We ran PET-OMAD-S+D3(BJ) (machine-learned potential) on Li<sub>2</sub>AgAuTiS<sub>4</sub> (space group I222) (remark: doubtful: the cell and its end members may not have kept one structure) and found that its mixing energy relative to Li<sub>2</sub>Ag<sub>2</sub>TiS<sub>4</sub> and Li<sub>2</sub>Au<sub>2</sub>TiS<sub>4</sub> in the I-42m structure is 0.468 meV atom⁻¹.